Formula	Symmetry	Case	Method	Remark	Result
trigonal Ir₂Rh	P3̄m1	(0001) face, t_film = 13.2 Å	HSEsol	doubtful: it includes the strain energy of another functional's geometry	γ_surf 2.92 J/m2
WMo3S2Te6	Cm	neutral Te vacancy (site 1 of 6), 24-atom cell	PBEsol	doubtful	total spin moment per cell 0.000 μ_B; largest single-site spin moment (m_max) 0.000 μ_B
cubic Pd₃In	Pm3̄m	-	r²SCAN	-	density of states within about 0.4 eV of the Fermi energy 0.713 states/eV per atom
NiSi2	Fm-3m	Ti substituting for Si, 1 in 16	OFR2	-	substitution energy -0.55 eV
Ta7Mo	P-1	neutral Mo-on-Ta antisite (next to 8 Ta), 32-atom cell, Ta-rich	PBEsol	-	E_form -0.13 eV
BiSbSe2Te	P-1	I substituting for Se (next to 2 Bi and 1 Sb), 1 in 12	rVV10	-	substitution energy -0.08 eV
hexagonal FePt₃	P6₃/mmc	neutral platinum monovacancy (VPt), 24 atoms per supercell	vdW-DF2	doubtful	total spin moment per cell 24.26 μ_B
hexagonal Sc₃PtGa₂Al₃	P6̄2m	(101̄0) face, t_film = 17.3 Å	HSE12	-	work function Φ 3.85 eV
rhombohedral Sc₄CoPd₂Zn	R3̄m	neutral palladium monovacancy (VPd), 32 atoms per supercell	r²SCAN	-	density of states within about 0.4 eV of the Fermi energy 0.612 states/eV per atom
RbLiAg2Br4	I222	neutral Ag-on-Rb antisite, 32-atom cell, from the pure elements	PBEsol	-	E_form 3.84 eV
monoclinic Hf₃ZrTa₄Nb₄	Cm	-	PET-OMat-S (machine-learned potential)	-	shear modulus (VRH average) 38.48 GPa; polycrystalline Young's modulus (Hill) 105.7 GPa; highest Γ-point phonon frequency of the simulation cell 181.2 cm^-1; mixing enthalpy with respect to P3m1 HfTaNb and P3m1 ZrTaNb 0.122 meV per atom; ν_VRH 0.373; longitudinal acoustic velocity (polycrystalline average) 3.948 km s⁻¹
Ta6RhPt5	Immm	-	PBEsol	without LO-TO splitting	top zone-centre optical mode 208 cm^-1
L12 ZrAl₃	-	-	r²SCAN	-	density of states within about 0.4 eV of the Fermi energy 0.427 states/eV per atom
monoclinic Ti₃Rh₂Pt₂	C2/m	-	PET-OMat-S (machine-learned potential)	-	bulk elastic modulus 187 GPa
trigonal SrSnTeO₆	P312	niobium substitutional on tin (NbSn), 1 out of 6	HSE06	doubtful: it includes the strain energy of another functional's geometry	substitution energy -2.75 eV
Ti2CoCu	Fm-3m	Zn substituting for Cu, 1 in 8	PET-OMat-S (machine-learned potential)	-	substitution energy -0.05 eV